Calculated properties

At the DFT-PBEsol level, the (1 1 0) surface of MgCd4O5 in I4/mmm (thickness t = 6.9 Å) (remark: doubtful: the gap is so narrow that the bands may be crossed or inverted) shows a calculated bandgap of 0.11 eV.
According to DFT (r2SCAN), the (010) surface of HgZn2O3 in Fdd2 (10.2 Å film) has an E_vac − E_VBM of 5.81 eV.
At the DFT-PBEsol level, a neutral Cu vacancy in CsCu4Se3 in P4/mmm (32-atom cell) shows an avg. 1NN radial relaxation around the defect (+ outward, − inward) of -0.058 Å and a maximum host-atom displacement of 0.216 Å.
According to hybrid DFT (HSE06), the (1 0 0) surface of Pd4AgSn in C2/m (thickness t = 16.8 Å) has a calculated bandgap of 0.00 eV.
At the r²SCAN+D3(BJ)-ATM level, the (100) surface of BaIr2Sn2 in P4/nmm (6.8 Å film) shows a surface formation energy of 1.06 J/m².
At the SevenNet-l3i5 (machine-learned potential) level, the (1 0 0) surface of CaLaZn in I4mm (thickness t = 5.4 Å) shows a surface formation energy of 0.49 J/m².
According to DFT-PBEsol, Cu2SiO3 in Cmc21 (remark: doubtful: it relaxed to a cell whose proportions differ from the given one's by over 8%) has an electron band mass of 0.72 mₑ.
According to DFT (r2SCAN), the (101) surface of Ti3Cu2 in I4/mmm (12.0 Å film) has a surface formation energy of 2.30 J/m².
At the HSE06+D3(BJ) level, HfSnS3Se in Pm shows a calculated bandgap of 0.59 eV.
At the HISS level, a (11-20) film of CaPtAl2 (about 9 Å thick (on the ordered crystal's own axes), with Ga for the outermost Al) shows a density of states within about 0.2 eV of the Fermi energy of 0.375 states/eV per atom.
At the DFT (r2SCAN) level, a neutral vacant C site (Va_C) in Lu5Ge3C in P63/mcm (supercell size: 36 atoms) shows an avg. 1NN radial relaxation around the defect (+ outward, − inward) of 0.259 Å and a maximum host-atom displacement of 0.280 Å.
As measured, undoped MgGeP2 (sphalerite, F-43m) has a band gap of 2.0 eV. At the hybrid DFT (HSE06) level, P-site Te (Te_P) in MgGeP2 in I-42d (sublattice concentration 1/16) shows a calculated width of the largest electronic gap close to EF of 1.582 eV and a calculated energy separation between the highest filled and lowest empty states of 0.000 eV.